DFT results

V_O–N complex near the a-Al₂O₃/a-SiO₂ interface, 0.6 Å into the a-Al₂O₃ from interface 1 by HSE (remark: one site in one model; shallow levels aren't counted; includes a wider rearrangement of the stack) -> preferred charge state for a Fermi level at the valence band top of amorphous Al₂O₃ 2 e, stable charge state at the CBM of amorphous Al₂O₃ -1 e
clean W(110), Cl atom (in Cl3Mo; bonded to Mo, and to W of the surface) of the adsorbed product of the step MoCl4* → MoCl3* + Cl* (earlier: MoCl5 dissociates at its bond to Cl), at a coverage of 0.88/nm² by r²SCAN on r²SCAN+rVV10 geometries (remark: the product may have lower forms) -> ground-state QTAIM charge of Cl -0.61 e, Bader atomic charge q(Cl) in the core-hole final state, hole charge counted -0.06 e, Bader electrons gained by the adsorbate upon core-hole creation (overestimates the charge transfer) 0.72
Ba interstitial in a-Si₃N₄, net charge +2, Fermi energy at midgap, cell average over ground-state sites by r²SCAN+rVV10 on r²SCAN geometries (remark: not checked against measurements; a learned potential made the glass; the guest binds to a flaw of the glass in some cells) -> insertion energy relative to bulk Ba -1.11 eV, formation energy with μ_Ba set to the energy of an isolated Ba atom -3.31 eV
the reaction CH3CH2CH3* → CH3CH2CH2* + H* on Si-terminated IrSi(011) (axes b < a < c) by rev-vdW-DF2 (remark: not checked against measurements) -> surface reaction energy ΔE, each adsorbate in its own cell -0.43 eV
SrRuO₃/t-PbTiO₃ (P4mm)/SrRuO₃ (001) junction with SrO-terminated electrodes at zero bias (short circuit), 17 cation planes thick, ending in TiO2, cubic perovskite SrRuO3 strained to fit the film, abrupt single-domain model, with Sn in place of all the outermost cations at its top interface, polarized toward the top interface, at the interface that the polarization points away from by r²SCAN+rVV10 (remark: not checked against measurements) -> vertical distance between the outermost film cations and the electrode's surface plane 2.00 angstrom, buckling of the interfacial electrode plane 0.13 angstrom, electrode Bader charge (half nearest the interface) 1.84 e/nm², average Bader charge of the film's outermost O atoms -1.29 e, maximum vertical offset Δz of the film's O from its outermost cations (positive toward the electrode) 0.15 angstrom
InGaZnO₄ (No. 10), substitutional Si on the Ga site paired with substitutional Si on the Ga site, Ga and Zn ordered in rows, charge +2, Ci but nearly C2h symmetry, local vibrational mode: the 6th highest of 8 by r²SCAN -> fraction of the mode's kinetic energy on an O atom 1.66 Å from the defect's Si (larger fraction of 2 such atoms) 0.36, fraction of the mode's kinetic energy on an O atom 1.66 Å from the defect's Si (smaller fraction of 2 such atoms) 0.35, fractional contribution to the mode's kinetic energy from the defect's other silicon atom 0.13, fraction of the mode's kinetic energy on one of the two Si atoms of the defect 0.13
α-cristobalite SiO2(101) with 4.9 single silanols per nm², O atom (in Cl3H2HfO3Zr; bonded to Hf and Zr) of the adsorbed product of the step Zr-O-H* + HfCl4 → Zr-O-HfCl3* + HCl (earlier: ZrCl4 binds at O-H and loses Cl as HCl, then H2O replaces the grafted group's Cl with OH, releasing HCl (three times)), coverage 0.61 per nm² by r²SCAN ΔSCF on r²SCAN+rVV10 geometries (remark: its lab check passed, but had no case like this; the product may have lower forms) -> O 1s BE (vs. E_vac of the adsorbate-free surface, one-point calibration to experiment) 536.42 eV, binding energy offset of the oxygen 1s photoemission peak from the substrate's own peak -1.55 eV, O 1s initial-state shift vs. the substrate line -0.36 eV, final-state contribution to the O 1s core-level shift relative to the substrate peak -1.19 eV
isolated neutral V–Sr diatomic system, spin-polarized (unrestricted), lowest state found by scalar-relativistic r²SCAN -> ⟨S²⟩ at 1.2 Å 3.76, ⟨S²⟩ at 1.3 Å 3.77, ⟨S²⟩ at 1.4 Å 3.79, ⟨S²⟩ at 1.5 Å 3.81, ⟨S²⟩ at 1.6 Å 8.78, ⟨S²⟩ at 1.8 Å 8.83